Calculated properties

hydroxylated wurtzite ZnO(0001), with 5.6 bridging OH per nm², Cl atom (in ClHOSn; bonded to Sn) of the adsorbed product of the step O-SnCl3* + H2O → O-SnCl2(OH)* + HCl (earlier: SnCl4 binds at O-H and loses Cl as HCl), coverage 0.92 per nm² / r2SCAN+rVV10 (remark: the slab has an unscreened polarization field; the product may have lower forms) / bond length Cl-Sn 2.31 Å / height above the adsorbate-free surface's top heavy atom 3.6 Å